transition-state theory on r2SCAN+rVV10 gives dicarbonyl(cyclopentadienyl)(ethyl)ruthenium adsorbed on a full inhibitor layer of bis(dimethylamino)dimethylsilane (bound by SiMe2(NMe2)2 + H* → SiC4H12N* + C2H7N; 0.7 per nm²) on methylated a-SiO₂ representing SiOCH, with surface densities of 2.8 nm⁻² for Si-CH₃ and 1.4 nm⁻² for OH (1.45 nm² cell, gas at 10 Pa) (remark: not checked against measurements; one patch of a glass that a learned potential made; the slab may have a lower form; with estimated vibrations) a log10(equilibrium coverage) of the molecularly adsorbed species at 250 °C, as a fraction of sites and with reactions neglected of -8.5.
transition-state theory on optB88-vdW//r2SCAN+rVV10 gives HfCl4 adsorbed on a full inhibitor layer of 1-hexene (bound by BuCHCH2 → C6H11* + ½ H2; 3.4 per nm²), less one molecule per cell, on clean W(110) surface (1.48 nm² cell, gas at 10 Pa) (remark: not checked against measurements; it binds more strongly between the inhibitors; rates may be too high at low temperature; with estimated vibrations) a log10(equilibrium coverage) of the molecularly adsorbed species at 250 °C, as a fraction of sites and with reactions neglected of -6.1.
transition-state theory on r2SCAN+rVV10 predicts that HfCl4 adsorbed on a full inhibitor layer of bis(dimethylamino)dimethylsilane (bound by SiMe2(NMe2)2 + H* → SiC4H12N* + C2H7N; 2.0 per nm²) on β-Si₃N₄(0001) with mixed OH/NH termination (6.0 and 6.0 groups per nm², respectively) (1.50 nm² cell, gas at 10 Pa) (remark: not checked against measurements; the slab has a lower form; with estimated vibrations) has a log10(equilibrium coverage) of the molecularly adsorbed species at 250 °C, as a fraction of sites and with reactions neglected of -6.1.